Simulation summary

Within r2SCAN, an O atom (bonded to 1 In, 1 Ga and 1 Zn; 2.57 Å from the defect) at an O vacancy holding one H (charge -1; as H on metal; the missing O was bonded to 2 In, 1 Ga and 1 Zn; nearest metals Ga at 1.8 Å, Zn at 1.9 Å, In at 2.3 Å, In at 3.5 Å and In at 3.6 Å) in amorphous InGaZnO4 (cooled at 270 K/ps) (remark: such values missed their lab check; a learned potential made the glass; metals trap two of the electrons, and in HSE06 such forms are almost never as stable as charge +1; includes a lasting rearrangement of the glass) is found to have a NQCC C_Q for ¹⁷O of 5.05 MHz and a quadrupole asymmetry parameter η of 0.45.